Simulation summary

body-centered tetragonal In, structure optimized with r2SCAN by LAK => product ρλ of resistivity and mean free path (constant mean free path, along a) 7.53 ×10⁻¹⁶ Ω m², product ρλ of resistivity and mean free path (constant mean free path, along c) 6.87 ×10⁻¹⁶ Ω m², product ρλ of resistivity and mean free path (constant mean free path, from the conductivity's mean over directions) 7.29 ×10⁻¹⁶ Ω m²
single gas-phase pair of neutral Ni and Ge atoms, best candidate found for the electronic ground state by scalar-relativistic r2SCAN => energy of the next electron configuration found above the lowest (0.7 Å apart) 0.78 eV, energy of the next electron configuration found above the lowest (0.8 Å apart) 0.16 eV, energy of the next electron configuration found above the lowest (0.9 Å apart) 0.20 eV, energy of the next electron configuration found above the lowest (1 Å apart) 0.80 eV, energy of the next electron configuration found above the lowest (1.1 Å apart) 0.01 eV, energy of the next electron configuration found above the lowest (1.2 Å apart) 0.50 eV
amorphous mixed oxide of indium, gallium and zinc in the atomic proportions 3:1:2, In atom (neighbours O at 2.09, 2.10, 2.13, 2.14 and 2.15 Å; nearest metal Ga at 3.30 Å; 5.22 Å from the defect) at an O vacancy (charge +1; the missing O was bonded to 1 In, 1 Ga and 2 Zn; nearest metals Zn at 2.1 Å, Zn at 2.1 Å, In at 2.5 Å, Ga at 2.9 Å and Ga at 3.2 Å) by HSE06 on r2SCAN geometries (remark: not checked against measurements; a learned potential made the glass; it may ionize in a larger cell; this method's Ga and In couplings were 30 to 70% too small in two measured radicals; the isotropic part lacks core polarization; this form is never the stable one in HSE06) => isotropic ¹¹⁵In hyperfine coupling 175 MHz, principal ¹¹⁵In hyperfine value (smallest in size) 173 MHz, principal ¹¹⁵In hyperfine value (middle in size) 174 MHz, principal ¹¹⁵In hyperfine value (largest in size) 179 MHz
WSi₂ in I4/mmm, self-supporting film (orientation (110), thickness 0.68 nm), slab of 3 atomic layers, ordered O adlayer (5.6 atoms/nm²) on the top surface, 300 K, transport along [11̄1̄] by r2SCAN (remark: not checked against measurements) => ballistic conductance per width 5.85 G₀/nm, ballistic conductance per cross-sectional area 0.665 ×10¹⁵ S/m², ratio to the bulk's ballistic conductance per area 4.36, ratio to the bulk's conductivity (at the same constant relaxation time) 2.08, ratio to the clean film's ballistic conductance (along the same crystal direction) 0.825
gas-phase reaction PCl2 → PCl + Cl by PBE0-D3(BJ) => bond dissociation enthalpy at 298 K 329.2 kJ/mol, reaction entropy at 298 K and 1 bar 115 J/(mol K)
N(CH₃)₃ transfer from adsorbed AlH₂(N(CH₃)₃) to the Rh(111) surface (leaving adsorbed AlH₂) by harmonic transition-state theory on rev-vdW-DF2 (remark: this method missed its lab check on barriers) => log10 of the forward rate constant in s⁻¹ (200 °C) 1.5, log10 of the forward rate constant in s⁻¹ (300 °C) 3.6, log10 of the forward rate constant in s⁻¹ (400 °C) 5.1
gaseous NiCp⁻, triplet, anion of: (cyclopentadienyl)nickel by B2GP-PLYP-D3(BJ)//ωB97X-D3(BJ) (remark: the singlet is spin-contaminated, so the true gap is probably about twice this; a ground state's spin is unsure) => electronic energy of the singlet relative to the triplet 0.12 eV
second intermediate in the aqueous cleavage of the Si-Si bond of SiHF-Si on an edge of a ten-atom cage cut from silicon and capped with H, as on a (100) face (a cluster model of silicon) by HF, 3 further explicit waters, etchant at 1 mol/L, associative path; at this point: with the bond broken and a new group on the center by ωB97M-V/SMD//B3LYP-D4 => Si-Si Wiberg bond order (bond to the leaving group) 0.04, intrinsic atomic orbital charge on the central Si 1.32 e, intrinsic atomic orbital charge on the leaving Si -0.30 e
diffusion of the Co vacancy along the Σ3 (112)[1-10] symmetric tilt grain boundary in fluorite CoSi2 by PBEsol (remark: not checked against measurements) => segregation energy from the same defect in bulk CoSi2 (negative if bound) -0.77 eV
Si₂ON₂ in Cmc2₁, Ge_{Si} by r2SCAN => Bader charge of the Ge atom (defect charge 0) 2.31 e, Bader charge of the Ge atom (defect charge -2) 1.30 e
the reaction CH3CH(CH3)CHC(CH3)CH3* → CH3C(CH3)CHC(CH3)CH3* + H* on Ru(0001) by RPBE//rev-vdW-DF2 (remark: the reactant is unbound in this method, so this means little) => activation barrier from the adsorbed reactant 0.34 eV
the gas-phase ion-pair formation e⁻ + Mo(CO)3(PH3) → Mo(CO)2(PH3)⁻ + CO⁺ + e⁻ by ωB97M-V//ωB97X-D3(BJ) (remark: not checked against measurements) => thermochemical threshold energy at 0 K 15.22 eV
clean Co(0001) surface, reaction HfCl4 → HfCl3* + Cl* at a full inhibitor layer of ethanol (bound by EtOH → C2H5O* + ½ H2; 5.4 per nm²), less one molecule per cell,, 1.47 nm² supercell by r2SCAN+rVV10 (remark: not checked against measurements; the inhibitors move aside, over an unknown barrier; the reference layer relaxed to a lower form) => reaction energy (from the separated reactants to the adsorbed products) -1.54 eV
short-circuited Pt/PbTiO₃/Pt heterostructure (tetragonal P4mm film, all layers (001)-oriented), 25 cation planes thick, ending in PbO, fcc Pt strained to fit the film, abrupt single-domain model, planes counted from the interface that the polarization points away from by r2SCAN+rVV10 (remark: not checked against measurements) => density of states at the Fermi level in cation plane 1 0.13 per eV per cation, density of states at the Fermi level in cation plane 2 0.033 per eV per cation, density of states at the Fermi level in cation plane 3 0.0047 per eV per cation, density of states at the Fermi level in cation plane 4 0.0012 per eV per cation, density of states at the Fermi level in cation plane 5 0.00014 per eV per cation, density of states at the Fermi level in cation plane 6 4.3e-05 per eV per cation
a regular O atom near the interface of amorphous HfO2 on amorphous In2O3, 4.2 Å into the amorphous In2O3 from interface 2, total charge +1, reaction: O-H → H on another O, sought towards the channel's middle by r2SCAN (remark: one path at one site in one model; an end point may not be fully relaxed; may include a change elsewhere in the stack; the reactants have a lower arrangement; not checked against measurements) => forward barrier 0.50 eV
a-InGaZnO₄ at a low density of 5.24 g/cm³, Ga atom (bonded to 4 O at 1.85 to 1.88 Å), pristine structure from quench run 8 by LAK on r2SCAN geometries (remark: such values missed their lab check; a learned potential made the glass) => quadrupole coupling C_Q of ⁷¹Ga -7.1 MHz
the reaction TiCpNCl2* → TiCpCl2* + N* on N/Ti-terminated TiN(100) by harmonic transition-state theory on r2SCAN+rVV10//rev-vdW-DF2 (remark: the same calculation in rev-vdW-DF2 missed its lab check on barriers; DFT didn't follow the whole path) => log10 of the forward rate constant in s⁻¹ (200 °C) -11.8, log10 of the forward rate constant in s⁻¹ (300 °C) -7.8, log10 of the forward rate constant in s⁻¹ (400 °C) -4.9, log10 of the backward rate constant in s⁻¹ (300 °C, per site at unit coverages) 8.0
Ge-doped, O-deficient polar orthorhombic Pca2_1 Hf₀.₅Zr₀.₅O₂ with Ge on 3.12% of cation sites and uncompensated vacancies on 1.56% of O sites, zero stress, single Zr₁₆Hf₁₅GeO₆₃ SQS, homogeneous polarization switching via the tetragonal phase by PBEsol (remark: not checked against measurements) => switching barrier 46.8 meV per formula unit, energy of the reversed state relative to the start, with the dopants left in place 27.0 meV per formula unit, spontaneous polarization (half the charge switched along c) 49.1 μC/cm²
clean amorphous Al₂O₃, reaction Ru(EtCp)2 → Ru(EtCp)* + EtCp* (Ru(EtCp)2 = bis(ethylcyclopentadienyl)ruthenium), lateral cell area 1.11 nm², under 10 Pa of gas by transition-state theory on optB88-vdW//r2SCAN+rVV10 (remark: r2SCAN+rVV10 missed its lab check on sticking probabilities; includes a rearrangement of the surface; one patch of a glass that a learned potential made; the saddle covers only part of the step) => Arrhenius activation energy of the reaction from the adsorbed state (250 °C) 2.17 eV, log10 of the rate constant of the reaction from the adsorbed state in s⁻¹ (250 °C) -7.0, log10 of the forward rate per site in s⁻¹, ignoring the reverse reaction (250 °C) -7.0
interstitial Ti inside the layer in free-standing monolayer 2H-MoS2 by dielectric-dependent range-separated hybrid r2SCAN => most stable charge with Fermi level in mid gap 0.00 e, highest stable charge 1 e, lowest stable charge -1 e
removal of one iodine atom from an isolated GaF₂I molecule to leave GaF₂ by PBE0-D3(BJ)//ωB97X-D3(BJ) (remark: not checked against measurements) => bond dissociation energy at 0 K 2.92 eV
the reaction Al(Me-amd)(C2H5)2* → Al(Me-amd)(C2H5)* + C2H5* on Al/Co-terminated CoAl(110), Me-amd: N,N'-dimethylacetamidinate by harmonic transition-state theory on RPBE//rev-vdW-DF2 (remark: the reactant is unbound in this method, so this means little) => log10 of the forward rate constant in s⁻¹ (200 °C) 6.0, log10 of the forward rate constant in s⁻¹ (300 °C) 7.0, log10 of the forward rate constant in s⁻¹ (400 °C) 7.7
Si(100)-(2×1), with one Cl on each dimer atom, reaction GeCl4 → GeCl3* + Cl* (opening one of the surface's Si-Si bonds), 1.18 nm² cell, gas at 10 Pa by transition-state theory on optB88-vdW//r2SCAN+rVV10 (remark: r2SCAN+rVV10 missed its lab check on sticking probabilities; a higher saddle may lie on the way; its electronic state is in doubt; the saddle covers only part of the step) => Arrhenius activation energy of the reaction from the adsorbed state (250 °C) 1.84 eV, log10 of the rate constant of the reaction from the adsorbed state in s⁻¹ (250 °C) -5.5, log10 of the reverse rate constant in s⁻¹ (250 °C) 8.6, log10 of the forward rate per site in s⁻¹, ignoring the reverse reaction (250 °C) -14.3
R3m phase of InGaZnO₄ with tantalum impurities occupying 6.25% of the gallium lattice sites (7.7×10²⁰ per cm³), periodically doped crystal, Ga and Zn segregated by layer, neutral dopants, cell held at the pristine r2SCAN size and shape, no spin-orbit interaction by TASK on r2SCAN geometries (remark: not checked against measurements) => Fermi level above the conduction band edge (undoped host with as many electrons in jellium) 1.341 eV